Simulation summary

r²SCAN+U gives a neutral Sr vacancy in SrV2(P2O7)2 in P-1 (Sr-rich) a formation energy of 7.65 eV.
r²SCAN+rVV10 predicts that a neutral vacant antimony site in ordered InSb₀.₁₂₅As₀.₈₇₅ in #216 (Sb-rich) has a formation energy of 2.37 eV.
r2SCAN predicts that a neutral vacant gold site in BaAu₂P₄ in #70 (Au-rich) has a formation energy of 1.00 eV.
r2SCAN gives a neutral Ti vacancy in Ti3AlN in Pm-3m (Ti-rich) a formation energy of 1.62 eV.